DFT results

When the reaction O-H* + Si(nPr)(OMe)3 → O-Si(nPr)(OMe)2* + MeOH (Si(nPr)(OMe)3 = trimethoxy(propyl)silane) on SiOCH, modeled as methylated amorphous SiO₂ with 2.8 Si-CH₃ and 1.4 OH per nm² (cell footprint 1.45 nm², gas pressure set to 10 Pa) is calculated with transition-state theory on ωB97M-V//r2SCAN+rVV10 (remark: r2SCAN+rVV10 missed its lab check on sticking probabilities; one patch of a glass that a learned potential made; the saddle covers only part of the step; the slab may have a lower form), the Arrhenius Ea of the reaction from the adsorbed state at 250 °C is 1.17 eV, the log10 of the forward rate constant from the adsorbed state (s⁻¹) at 250 °C is -0.6, the log10(k_−1/s⁻¹) for the reverse step at 250 °C is -1.9 and the log10 of the fraction of impinging molecules that react at 250 °C is -11.1.
We ran transition-state theory on ωB97M-V//r2SCAN+rVV10 on the reaction N-H* + Hf(OtBu)4 → N-Hf(OtBu)3* + tBuOH (Hf(OtBu)4 = tetrakis(tert-butoxo)hafnium) at a full inhibitor layer of acetic acid (bound by AcOH + NH2* → C2H3O2* + NH3; 4.3 per nm²), less one molecule per cell, on amorphous Si₃N₄ with surface densities of 4.3 NH₂ and 4.3 NH per nm² (cell footprint 1.16 nm², gas pressure set to 10 Pa) (remark: not checked against measurements; crowded by its periodic images; its edge-sharing tetrahedra may be unusually reactive; one patch of a glass that a learned potential made; the slab has a lower form; with estimated vibrations) and found that its Arrhenius Ea of the reaction from the adsorbed state at 250 °C is 2.15 eV and its log10 of the forward rate constant from the adsorbed state (s⁻¹) at 250 °C is -7.6.